First-principles data

formula & symmetry & system & theory & work function [eV] & observed \\
\hline
(10$\bar{1}$4) Zr$_2$BS surface & R$\bar{3}$m & - & r²SCAN & 3.57 & - \\
(221) Pb$_2$InNa surface & P4/mmm & - & r²SCAN & 3.54 & - \\
(10$\bar{1}$3) Ni$_3$Ti surface & P6$_3$/mmc & no spin & r²SCAN & 4.49 & - \\
HfMnNi4Ga2 & R-3m & (01-15) surface & r²SCAN & 4.17 & - \\
(001) Ti$_3$Ge surface & Cmcm & - & r²SCAN & 4.08 & - \\
(100) AlZnNi$_3$Ge$_5$ surface & Immm & no spin & r²SCAN & 4.66 & - \\
(130) W$_4$YbC$_4$ surface & I4/m & - & r²SCAN & 4.05 & - \\
(01$\bar{1}$6) Zr$_2$YN$_3$ surface & P$\bar{3}$m1 & - & PBEsol & 2.25 & - \\
(010) AuNa$_4$O surface & Cmcm & - & r2SCAN+rVV10 & 2.91 & - \\
(001) OsNiZr$_2$Sb$_2$ surface & P$\bar{4}$m2 & no spin & r²SCAN & 3.61 & - \\
(11$\bar{2}$1) Mo$_2$V surface & P$\bar{3}$m1 & - & r²SCAN & 3.76 & - \\
(10$\bar{1}$3) BiHf$_2$S surface & P6$_3$/mmc & - & r²SCAN & 3.90 & - \\
(20$\bar{2}$1) GaP surface & P6$_3$/mmc & - & r²SCAN & 4.50 & GaP (F-43m): work function = 4.8 eV \\
(10$\bar{1}$2) HfScB$_4$ surface & P6/mmm & - & r²SCAN & 3.97 & - \\
Ca2Pd3Zn & R-3m & (11-23) surface & r²SCAN & 3.31 & - \\
(010) AlCoFe$_2$ surface & Immm & - & r²SCAN & 4.90 & - \\